Simulation summary

1. SrPtGa₆ (P4/mmm, No. 123): r²SCAN cell length a 4.371 angstrom, cell parameter along the c axis 8.124 angstrom
2. Zr₆C₅ (C2/m, No. 12), B dopant on a C site (site 1 of 3), 1 in 15: r²SCAN cell length a 5.795 angstrom, lattice parameter b 10.04 angstrom, cell parameter along the c axis 5.802 angstrom, average nearest-neighbor distance at the 6-coordinate dopant site 2.378 angstrom, atomic volume change ΔΩ/Ω_0 0.724 %